Calculated properties

CsAu2PSe4 [I222] (at 1.5 GPa) was studied in PBEsol (remark: without LO-TO splitting), where its ω_max(Γ) equals 420 cm-1.
Within PBEsol, Al2 K1 Nb1 O6 [C2/m, monoclinic] is found to have a calculated energy band gap of 3.33 eV.
Within r2SCAN, Al4 Ca1 Cu1 Ge2 [R3̄m, rhombohedral] (same cell size and shape as CaAuAl₄Ge₂) is found to have a mean NN distance of 2.608 Å and an average of the 8 shortest interatomic distances from the Cu site of 2.533 Å.
Within HSE06, S2 Se2 Sn1 W1 [P6̄m2, hexagonal] is found to have a calculated energy band gap of 0.31 eV.
Within PET-OMAD-S (machine-learned potential), Pt2Si [Immm] (on the lattice of Cu2Si) (remark: without LO-TO splitting) is found to have an ω_max(Γ) of 391 cm-1.
Within PBEsol+D3(BJ), Al4 As1 P3 [P3m1, trigonal] is found to have a softest optical mode frequency at q = 0 (negative if unstable) of 63.49 cm-1, an average electronic part of the relative permittivity of 8.627 and an isotropically averaged refractive index n(λ → ∞) of 2.937.
Within PBEsol, Hf3 N1 [P6₃22, hexagonal] is found to have a heat of formation of -1.03 eV per atom.
Within PET-MAD-S 1.6 (machine-learned potential), Al1 Mg2 Na1 Te4 [I4̄2m, tetragonal] is found to have a VRH shear modulus G of 11.29 GPa, an isotropic Young's modulus in the Voigt–Reuss–Hill (VRH) scheme of 30.29 GPa, a C11 of 46.17 GPa, a C12 of 25.88 GPa, a C13 of 27.69 GPa and a C33 of 34.76 GPa.
Al4 Bi3 In2 P3 [P3m1, trigonal] (same cell size and shape as In₂Al₄P₃Sb₃) was studied in HISS+SOC (remark: doubtful: the gap is so narrow that the bands may be crossed or inverted), where its calculated Eg (direct) equals 0.136 eV.
Within r2SCAN, SrAl2C2 [P-3m1] (+0.5% biaxial strain in the (0001) plane) is found to have a softest optical mode frequency at q = 0 (negative if unstable) of 145.0 cm-1, a Tr(κL)/3 at 300 K of 20.24 W m-1 K-1, an in-plane (⊥ c) lattice thermal conductivity at 300 K of 23.35 W m-1 K-1, a c-axis κ_lat at 300 K of 14.03 W m-1 K-1 and an isotopically pure lattice thermal conductivity κ_pure at 300 K, averaged over x, y and z of 20.43 W m-1 K-1.
CaMnF6 [R-3] (-3% uniaxial strain along [0001]) was studied in HSE06, where its avg. transverse strain εT equals 1.482 %.
AlRuGa [Cmcm] was studied in HSE06 (remark: doubtful), where its calculated energy band gap equals 0.32 eV.
Within SCAN, Pt1 Ta1 [P4/nmm, tetragonal] (remark: doubtful: it includes the strain energy of another functional's geometry) is found to have a structural energy difference relative to the P4/mmm form of 67.33 meV/atom.
P2Te2S [R-3m] was studied in vdW-DF2, where its K0 equals 28 GPa.
Within r2SCAN+D3(BJ)-ATM, F6 Rb1 Ta1 [Fm3̄m, cubic] is found to have a static εr of 3.4.
PbPtWO6 [P312] was studied in PBEsol, where its Debye temperature from elastic constants equals 290.5 K.